Calculations on the etch step (*O)SiF3 + H2O(g) → *OH + SiF3(OH)(g) (H2O breaking the last Si-O back bond; once the site has reacted with 2 HF) on amorphous SiO2 with 4.1 F per nm² (at the Si that starts bonded to F at 1.56, F at 1.57, F at 1.57 and O at 1.60 Å, whose 1.60 Å bond breaks, 1.45 nm² cell) with transition-state theory on HSE06-D3(BJ)//r²SCAN+rVV10 with a CCSD(T) cluster correction (remark: r2SCAN+rVV10 missed its lab check on barriers; one patch of a glass that a learned potential made; one site of one small amorphous model; the surface is metastable, as it has a lower form) yield a base-10 logarithm of the reaction rate in s⁻¹ per unoccupied site, starting from the gaseous reactant at 1 Torr and 25 °C of -12.5, a base-10 logarithm of the reaction rate in s⁻¹ per unoccupied site, starting from the gaseous reactant at 1 Torr and 250 °C of -6.4, a base-10 logarithm of the reaction rate in s⁻¹ per unoccupied site, starting from the gaseous reactant at 1 Torr and 600 °C of -3.1, a log10 of the rate constant in s⁻¹ for passage from the adsorbed state through the TS at 25 °C of -10.5, a log10 of the rate constant in s⁻¹ for passage from the adsorbed state through the TS at 250 °C of -1.1 and a log10 of the rate constant in s⁻¹ for passage from the adsorbed state through the TS at 600 °C of 3.9.